First-principles data

compound, space group, case, functional, remark, result
CNb2Si, Pmn21, -, DFT (PBEsol), -, density of states within about 0.2 eV of the Fermi energy 0.366 states/eV per atom; isotropic shear modulus μ (Hill approximation) 98.07 GPa; E_Hill 250.5 GPa; Poisson's ratio (Hill) 0.277; longitudinal sound velocity vl (polycrystalline) 6.870 km s⁻¹; vt (polycrystal) 3.815 km s⁻¹
CaO4Ru, I41/a, -1% biaxial strain parallel to (001), optB88-vdW, -, net spin moment 0.00 Bohr magnetons per atom
L10 manganese aluminum, -, -, BEEF-vdW, without LO-TO splitting, ω_max(Γ) 330 cm⁻¹
Ga5InSb6, R3, +2% biaxial strain parallel to (0001), PBEsol+D3, -, volume per atom 29.9 Å³/atom
AlB4N3P2, Cm, -, hybrid DFT (HSE06), -, calculated bandgap energy 0.00 eV
Cu2Nb2Sr, I4/mmm, -, DFT (r2SCAN), -, density of states within about 0.2 eV of the Fermi energy 0.989 states/eV per atom
Mg6CdO7, R-3m, -, PET-MAD-S 1.6 (machine-learned potential), -, lowest ω_opt(Γ) (< 0 if imaginary) 81.03 cm⁻¹; isotropic average of the lattice thermal conductivity tensor at room temperature 12.19 W/m-K; in-plane (⊥ c) lattice thermal conductivity at room temperature 16.34 W/m-K; lattice thermal conductivity parallel to c (300 K) 3.893 W/m-K; average lattice thermal conductivity of the isotopically pure crystal at room temperature 12.93 W/m-K
GeO4Si, P1, +0.5% biaxial strain parallel to (100), HSE06+BSE, -, binding energy of the lowest Q = 0 exciton 1.192 eV; first bright exciton energy EX 5.391 eV; RI at 589 nm (incl. excitons) 1.703
sulfur (S), Cmcm, pressurized to 6 GPa, DFT (LDA), -, lowest ω_opt(Γ) (< 0 if imaginary) 106.6 cm⁻¹
Nb4Ta3Zr, P4/mmm, -, r2SCAN-L, -, volume per atom 18.7 Å³/atom
FI3K2V, Immm, -, DFT (r2SCAN), -, maximum local spin moment 2.411 μB
Ga2AlSb3, F222, -, DFT (r2SCAN), -, density of states within about 0.4 eV of the Fermi energy 0.370 states/eV per atom
B2Al2N3As, Cmm2, -, MS1, -, volume per atom 10.4 Å³/atom
As2BaCoRu, I-4m2, -, HSE12+SOC, -, volume per atom 20.1 Å³/atom
Fe2IKO6, R3, -, DFT (PBEsol), doubtful: two programs disagree under PBEsol, CBM effective mass 6.75 m_0
In2PSb, P-4m2, -, r2SCANh, doubtful: it includes the strain energy of another functional's geometry, excess enthalpy over a mechanical mixture of F-43m InP and F-43m InSb 57.74 meV atom⁻¹
BaFGeSc, P4/nmm, +1% biaxial strain parallel to (110), DFT (r2SCAN), doubtful, static relative permittivity 18.9
Al2Pt2TaV, P-4m2, -, SCAN, -, volume per atom 17.1 Å³/atom
Na2BaSrSb2, P-4m2, -, hybrid DFT (HSE06), -, volume per atom 39.2 Å³/atom
Ce3GaN, Pm-3m, -, DFT (r2SCAN), -, net spin moment 0.56 Bohr magnetons per atom
O8PbS2Sr, P-3m1, constrained to the SrCaS2O8 lattice, hybrid DFT (HSE06), -, average distance from each atom to its closest neighbor 1.638 Å; mean distance between the lead site and the 6 closest atoms 2.449 Å
TiAl5, R-3c, -, DFT (r2SCAN), -, formation enthalpy -0.22 eV/atom
Sc3InN4, Pmmm, -1.2% biaxial strain in the (010) plane, DFT (PBEsol), -, volume per atom 11.3 Å³/atom
La4CuAl, P4/mmm, -, rev-vdW-DF2, doubtful: it includes the strain energy of another functional's geometry, formation enthalpy -0.14 eV/atom